Computed values

Formula & Space group & Case & Theory & Remark & Result & experiment \\
\hline
IrCuAl2 & P4/mmm & - & PET-MAD-S 1.6 (machine-learned potential) & - & C44 116.5 GPa & - \\
TiV4Si3(101) & I4/mcm & 6.3 Å slab & DFT-r2SCAN & - & electron work function 4.07 eV & - \\
Co2Pd & P-3m1 & gallium-on-cobalt substitution (Ga_Co), -1% biaxial strain in the (0001) plane (cubic {111}), 25% Ga substitution & MS2 & - & electronic DOS in a window of about ±0.4 eV centered on the Fermi energy 0.740 states/eV per atom; spin polarization P close to the Fermi level -38.77 %; net spin magnetic moment per cell 5.433 Bohr magnetons; largest local magnetic moment (spin contribution) 1.893 Bohr magnetons & - \\
strontium difluoride & - & film, in (111) orientation,, ~10 Å thick, outermost F replaced by H & DFT-HSE06 & - & EA 1.05 eV & - \\
TiSeS & P-3m1 & neutral sulfur vacancy defect (Vac_S), 24-atom supercell & PBE+D3(BJ) & doubtful & electronic DOS in a window of about ±0.4 eV centered on the Fermi energy 0.494 states/eV per atom & - \\
Cd5AgIn2 & I4/mmm & - & DFT-PBEsol & - & electronic DOS in a window of about ±0.4 eV centered on the Fermi energy 0.338 states/eV per atom & - \\
Ca2Sb & I4/mmm & (100) surface, 4.7 Å film & DFT-PBEsol & - & ⟨dNN⟩ 3.091 Å; extent of the slab's atomic coordinates along the surface normal 3.690 Å; shortest interatomic distance 3.049 Å & - \\
zinc silicon nitride & P3m1 & neutral silicon vacancy defect (Vac_Si), 36-atom supercell & DFT-PBE & - & largest atomic shift in the host crystal 1.393 Å & - \\
TiMoTe4 & P-6m2 & neutral molybdenum vacancy defect (Vac_Mo), vs. pure elements, 24 atoms/cell & DFT-PBE & doubtful: it includes the strain energy of another functional's geometry & formation energy E_f 2.82 eV & - \\
Al3PAs2 & P3m1 & - & PBEsol0 & - & computed widest band gap in the vicinity of the Fermi level 2.705 eV; computed energy gap between occupied and unoccupied states 2.705 eV & - \\
Si3C2Sn & P3m1 & (11-20) surface, 7.0 Å film & DFT-r2SCAN & - & electron work function 4.43 eV & - \\
CdHgS2(100) & Pca2_1 & 3.6 Å slab & r2SCAN+D3(BJ) & - & EA 4.02 eV & - \\
Al2TaNbO8 & Cm & - & DFT-PBEsol & - & cell volume per atom 11.8 Å3/atom & - \\
Pt2GeSi & - & film, in (100) orientation,, ~8 Å slab cut parallel to {110} of the tetragonal parent structure, with Ta occupying the outermost Ge sites & DFT (LDA) & - & computed VBM–CBM gap 0.00 eV & - \\
CoRhAl4(11-20) & R-3m & 8.1 Å slab & DFT-PBE & - & ⟨dNN⟩ 2.414 Å; extent of the slab's atomic coordinates along the surface normal 6.184 Å; shortest interatomic distance 2.363 Å & - \\
chalcopyrite-type zinc germanium diphosphide(110) & - & 5.8 Å slab & PBE+D3(BJ) & - & EA 5.07 eV & ZnGeP2 (I-42d): electron affinity = 3.58 eV \\
Na2Mn2AsSb & P4mm & - & SevenNet-l3i5 (machine-learned potential) & not the ground state; doubtful: it relaxed to a cell whose proportions differ from the given one's by over 8% & enthalpy of formation -0.23 eV atom⁻¹ & - \\
InGaAlAs3 & Imm2 & (010) surface, 8.2 Å film & WC & doubtful: it includes the strain energy of another functional's geometry & surface energy σ 0.67 J/m² & - \\
NiCuIn & P3m1 & - & PET-OMat-S (machine-learned potential) & - & lowest zone-centre optic mode frequency (negative when imaginary) 73.44 cm^-1 & - \\
Ga2O3 & R-3 & (11-20) surface, 10.2 Å film & HSE06@PBE & - & computed smallest direct gap 3.648 eV & bulk Ga2O3 (β, C2/m): smallest direct gap = 4.9 eV (ARPES) \\
MnFeO2(001) & I4_1/amd & 4.5 Å slab & DFT-PBEsol & - & electronic DOS in a window of about ±0.2 eV centered on the Fermi energy 0.493 states/eV per atom; spin polarization P close to the Fermi level -65.06 %; largest local magnetic moment (spin contribution) 4.629 Bohr magnetons & - \\
Pb2HfTiO6 & P4mm & neutral oxygen vacancy defect (Vac_O) (next to 1 Ti), 40-atom supercell & DFT-HSE06 & - & computed widest band gap in the vicinity of the Fermi level 1.948 eV; computed energy gap between occupied and unoccupied states 1.128 eV & - \\
ZrSnS2Se2 & Pm & nanosheet, 2L & optB88-vdW & doubtful & electron work function 6.11 eV & - \\
LaAu2Si2 & I4/mmm & platinum-on-gold substitution (Pt_Au), 1 out of 10 & WC & - & electronic DOS in a window of about ±0.4 eV centered on the Fermi energy 0.303 states/eV per atom & - \\